First-principles data

Calculations on YScGaN3 [#156] with PBEsol yield a ΔEf of -1.3 eV/atom.